Simulation summary

near-interfacial V_O defect containing 2 added F atoms, a-La2O3 on a-SiO2, depth in a-La2O3 = 0.5 Å, relative to interface 1
functional: HSE06
remark: one site in one model; not checked against measurements
binding energy, positive = bound, referenced to 2 separate F interstitial atoms 4.8 Å into the amorphous SiO2, at E_F = E_mid(a-La2O3): 5.23 eV
binding energy, positive = bound, referenced to 2 separate F interstitial atoms 4.8 Å into the amorphous SiO2, at E_F = E_C(a-La2O3): 2.72 eV